Calculated properties

Task: estimate the r²SCAN result for a Ga atom (neighbours O at 1.88, 1.92, 2.00 and 2.01 Å; H at 1.68 Å; nearest metal Zn at 2.77 Å; 1.68 Å from the defect) at interstitial H (charge -1; as H on metal; nearest metals Ga at 1.7 Å, Zn at 1.8 Å, Ga at 3.1 Å, In at 3.4 Å and In at 3.5 Å) in low-density a-InGaZnO4 (ρ = 4.75 g/cm³) (remark: such values missed their lab check; a learned potential made the glass; usually not the lowest form at this charge).
Answer: NQCC C_Q for Ga-71 15.8 MHz and EFG asymmetry parameter η 0.20